the ordered HgS0.5Te0.5(110) surface (I-42d) (thickness t = 4.4 Å) was studied in N12-SX, where its ionization energy equals 5.5 eV.
Within PBEsol, the RbLiGeF6(11-20) surface (P312) (thickness t = 10.4 Å) is found to have an ionization energy of 6.9 eV.
A sheet of HgGaTeI (P3m1) (3 layers) was studied in rVV10 (remark: doubtful), where its ionization energy equals 4.4 eV.
Within r²SCAN, the (11-20) surface of LiVSe2 (R3m) (16.8 Å film) is found to have an ionization energy of 4.7 eV.
Within optB88-vdW, a 2D slab of ordered W0.2Mo0.8SSe (Cm) (layer count 1) (remark: doubtful) is found to have an ionization energy of 5.8 eV.
A sheet of InGeS3 (P-31m) (2 layers) was studied in PBEsol+D3(BJ), where its ionization energy equals 6.2 eV.
A 2D slab of ordered W0.5Mo0.5O3 (Pm) (layer count 1) was studied in r²SCAN+rVV10 (remark: doubtful), where its ionization energy equals 8.5 eV.
The (11-20) surface of Ga4NP2As (P3m1) (3.7 Å film) was studied in HLE17, where its ionization energy equals 6.8 eV.
Within PBEsol, the ordered CdSn0.5Ge0.5As2(100) surface (I-4) (thickness t = 9.0 Å) is found to have an ionization energy of 4.8 eV.
Within r²SCAN, the (110) surface of CdSnSb2 (I-42d) (4.6 Å film) is found to have an ionization energy of 5.1 eV.
Within PBEsol+U, a sheet of VNICl3 is found to have an ionization energy of 6.6 eV.
the GaAl2B2N5(010) surface (Imm2) (thickness t = 7.1 Å) was studied in PBEsol, where its ionization energy equals 4.2 eV.
The (010) surface of In3Ga2P4Sb (Cm) (4.1 Å film) was studied in TM, where its ionization energy equals 5.4 eV.
the LaCN2F(100) surface (Cmcm) (thickness t = 5.8 Å) was studied in HSE06, where its ionization energy equals 5.6 eV.
Within HSE06, the (11-20) surface of MgInVCl6 (P312) (12.6 Å film) is found to have an ionization energy of 7.1 eV.
the ordered Mg0.25Cd0.75S0.5Te0.5(010) surface (Cm) (thickness t = 4.3 Å) was studied in HSE06, where its ionization energy equals 6.3 eV.